First-principles data

formula; case; functional; remark; initial-state Zn 1s core-level binding energy shift relative to the Zn average in the defect-free film [eV]; defect-induced initial-state shift in the Zn 1s binding energy of the same atom [eV]
a-InGaZnO4 (cooling rate 3 K/ps); "Zn atom (bonded to 4 O; to 5 O without the defect; 2.49 Å from the defect) at an O vacancy (charge 0; the missing O was bonded to 1 In, 1 Ga and 2 Zn; nearest metals Ga at 1.5 Å, Zn at 1.5 Å, In at 2.2 Å, Zn at 2.5 Å and Zn at 3.6 Å)"; r2SCAN meta-GGA; "not checked against measurements; a learned potential made the glass; with the core hole its sign may differ"; 0.35; 0.29